Computed values

orthorhombic Y₄BiTe₃ in Cmmm, no. 65, neutral tellurium antisite on the bismuth site (Te_Bi), simulation box of 32 atoms by r2SCAN -> mean radial shift ⟨Δr⟩ of the defect's first neighbours (negative if inward) 0.003 angstrom, max. displacement of host atoms 0.022 angstrom
orthorhombic Si₄C₃Ge in Pmc2₁, no. 26, neutral germanium antisite on the silicon site (Ge_Si) (next to 2 C), simulation box of 32 atoms by r2SCAN -> mean radial shift ⟨Δr⟩ of the defect's first neighbours (negative if inward) 0.066 angstrom, max. displacement of host atoms 0.068 angstrom
cubic CuInAl₄O₈ in F4̄3m, no. 216, neutral aluminum antisite on the indium site (Al_In), simulation box of 56 atoms by r2SCAN -> mean radial shift ⟨Δr⟩ of the defect's first neighbours (negative if inward) -0.201 angstrom, max. displacement of host atoms 0.201 angstrom
orthorhombic MgSnS₂ in Pmmm, no. 47, neutral sulfur vacancy defect (Vac_S) (next to 6 Mg), simulation box of 24 atoms by r2SCAN -> mean radial shift ⟨Δr⟩ of the defect's first neighbours (negative if inward) 0.233 angstrom, max. displacement of host atoms 1.149 angstrom
Mn4FeGe3 in P-31m, neutral Mn vacancy (8-fold site), 32-atom cell by r2SCAN -> mean radial shift ⟨Δr⟩ of the defect's first neighbours (negative if inward) -0.070 angstrom, max. displacement of host atoms 0.085 angstrom
Ta6CrAlC4 in P-6m2, neutral Cr vacancy, 48-atom cell by r2SCAN -> mean radial shift ⟨Δr⟩ of the defect's first neighbours (negative if inward) 0.042 angstrom, max. displacement of host atoms 0.131 angstrom
FeCl4 in Cmmm, neutral Fe-on-Cl antisite (1-fold site), 30-atom cell by r2SCAN+rVV10 -> mean radial shift ⟨Δr⟩ of the defect's first neighbours (negative if inward) 0.511 angstrom, max. displacement of host atoms 1.410 angstrom
ZrTiPd2Cu2Al2 in P-4m2, neutral Ti-on-Zr antisite, 32-atom cell by r2SCAN -> mean radial shift ⟨Δr⟩ of the defect's first neighbours (negative if inward) -0.057 angstrom, max. displacement of host atoms 0.095 angstrom
tetragonal PtCuAl₆ in P4/mmm, no. 123, neutral aluminum antisite on the platinum site (Al_Pt), simulation box of 32 atoms by r2SCAN -> mean radial shift ⟨Δr⟩ of the defect's first neighbours (negative if inward) 0.008 angstrom, max. displacement of host atoms 0.092 angstrom
NbIrCo4 in F-43m, neutral Ir vacancy, 24-atom cell by r2SCAN -> mean radial shift ⟨Δr⟩ of the defect's first neighbours (negative if inward) 0.007 angstrom, max. displacement of host atoms 0.027 angstrom
trigonal AuCuIn₂Sn₄ in P3m1, no. 156, neutral tin vacancy defect (Vac_Sn) (next to 3 Au and 3 Cu), simulation box of 32 atoms by r2SCAN -> mean radial shift ⟨Δr⟩ of the defect's first neighbours (negative if inward) 0.068 angstrom, max. displacement of host atoms 0.306 angstrom
tetragonal Ta₅RhPt₄ in P4/mmm, no. 123, neutral platinum antisite on the rhodium site (Pt_Rh), simulation box of 40 atoms by r2SCAN -> mean radial shift ⟨Δr⟩ of the defect's first neighbours (negative if inward) 0.017 angstrom, max. displacement of host atoms 0.028 angstrom
LiBaP in P-6m2, neutral Li vacancy, 54-atom cell by r2SCAN -> mean radial shift ⟨Δr⟩ of the defect's first neighbours (negative if inward) 0.166 angstrom, max. displacement of host atoms 0.166 angstrom
monoclinic Pb₃SnS₃Se in Cm, no. 8, neutral lead antisite on the tin site (Pb_Sn) (next to 6 S), simulation box of 48 atoms by PBEsol -> mean radial shift ⟨Δr⟩ of the defect's first neighbours (negative if inward) 0.052 angstrom, max. displacement of host atoms 0.058 angstrom
Mg2Sc2Ag3Zn in P-4m2, neutral Ag-on-Mg antisite, 32-atom cell by r2SCAN -> mean radial shift ⟨Δr⟩ of the defect's first neighbours (negative if inward) 0.012 angstrom, max. displacement of host atoms 0.063 angstrom
Ba8Sb5Te in I-4, neutral Sb vacancy (site 2 of 2), 28-atom cell by r2SCAN -> mean radial shift ⟨Δr⟩ of the defect's first neighbours (negative if inward) 0.152 angstrom, max. displacement of host atoms 0.220 angstrom
monoclinic Ca₂Cu₇Al₃ in P2/m, no. 10, neutral aluminum antisite on the copper site (Al_Cu) (site 1 of 5), simulation box of 24 atoms by r2SCAN -> mean radial shift ⟨Δr⟩ of the defect's first neighbours (negative if inward) 0.020 angstrom, max. displacement of host atoms 0.067 angstrom
Sc2HfIr9 in P4/mmm, neutral Hf-on-Ir antisite (site 2 of 4), 24-atom cell by r2SCAN -> mean radial shift ⟨Δr⟩ of the defect's first neighbours (negative if inward) 0.057 angstrom, max. displacement of host atoms 0.186 angstrom
tetragonal La₂AuGa₇ in P4̄m2, no. 115, neutral gallium antisite on the lanthanum site (Ga_La), simulation box of 30 atoms by r2SCAN -> mean radial shift ⟨Δr⟩ of the defect's first neighbours (negative if inward) -0.014 angstrom, max. displacement of host atoms 0.069 angstrom
rhombohedral LaOH in R3̄m, no. 166, neutral hydrogen vacancy defect (Vac_H), simulation box of 24 atoms by r2SCAN -> mean radial shift ⟨Δr⟩ of the defect's first neighbours (negative if inward) -0.002 angstrom, max. displacement of host atoms 0.012 angstrom
orthorhombic Sc₂IrCrO₈ in Cmmm, no. 65, neutral scandium vacancy defect (Vac_Sc), simulation box of 24 atoms by r2SCAN -> mean radial shift ⟨Δr⟩ of the defect's first neighbours (negative if inward) 0.195 angstrom, max. displacement of host atoms 0.629 angstrom
alpha-CaB₂H₈ in Fddd, no. 70, neutral boron vacancy defect (Vac_B), simulation box of 44 atoms by r2SCAN -> mean radial shift ⟨Δr⟩ of the defect's first neighbours (negative if inward) -0.382 angstrom, max. displacement of host atoms 1.928 angstrom
orthorhombic RaSr₃S₄ in Cmmm, no. 65, neutral strontium vacancy defect (Vac_Sr) (site 1 of 2), simulation box of 32 atoms by r2SCAN -> mean radial shift ⟨Δr⟩ of the defect's first neighbours (negative if inward) 0.110 angstrom, max. displacement of host atoms 0.128 angstrom
Ga6As5Sb in P3m1, neutral As vacancy (site 5 of 5), 36-atom cell by PBEsol -> mean radial shift ⟨Δr⟩ of the defect's first neighbours (negative if inward) -0.380 angstrom, max. displacement of host atoms 0.412 angstrom
tetragonal Y₂AuZn₇ in P4̄m2, no. 115, neutral zinc vacancy defect (Vac_Zn) (site 4 of 5), simulation box of 30 atoms by r2SCAN -> mean radial shift ⟨Δr⟩ of the defect's first neighbours (negative if inward) -0.147 angstrom, max. displacement of host atoms 0.159 angstrom
tetragonal Ta₄CuGa in P4/mcc, no. 124, neutral copper antisite on the gallium site (Cu_Ga), simulation box of 24 atoms by r2SCAN -> mean radial shift ⟨Δr⟩ of the defect's first neighbours (negative if inward) -0.034 angstrom, max. displacement of host atoms 0.040 angstrom
triclinic Ta₃W₃Mo₂ in P1̄, no. 2, neutral molybdenum antisite on the tantalum site (Mo_Ta) (next to 2 Mo and 6 W), simulation box of 32 atoms by r2SCAN -> mean radial shift ⟨Δr⟩ of the defect's first neighbours (negative if inward) -0.023 angstrom, max. displacement of host atoms 0.029 angstrom
Hf2ZrSnSe8 in P2/m, neutral Se vacancy (site 4 of 4), 24-atom cell by rVV10 -> mean radial shift ⟨Δr⟩ of the defect's first neighbours (negative if inward) 0.121 angstrom, max. displacement of host atoms 0.142 angstrom
Ti2IrGe2 in P4/mnc, neutral Ir vacancy, 40-atom cell by r2SCAN -> mean radial shift ⟨Δr⟩ of the defect's first neighbours (negative if inward) -0.168 angstrom, max. displacement of host atoms 0.257 angstrom
Ga3PAsSb in P3m1, neutral P-on-Ga antisite (next to 3 As and 1 P), 36-atom cell by r2SCAN -> mean radial shift ⟨Δr⟩ of the defect's first neighbours (negative if inward) 0.037 angstrom, max. displacement of host atoms 0.105 angstrom
orthorhombic NbMoSSe₃ in Pmm2, no. 25, neutral niobium vacancy defect (Vac_Nb) (next to 6 Se), simulation box of 24 atoms by r2SCAN+D3(BJ) (remark: doubtful: the cell, or its vacuum, may be too small for this result) -> mean radial shift ⟨Δr⟩ of the defect's first neighbours (negative if inward) 0.063 angstrom, max. displacement of host atoms 0.603 angstrom
tetragonal PbPdF₄ in I4/mcm, no. 140, neutral palladium vacancy defect (Vac_Pd), simulation box of 24 atoms by HSE06 -> mean radial shift ⟨Δr⟩ of the defect's first neighbours (negative if inward) 0.259 angstrom, max. displacement of host atoms 1.247 angstrom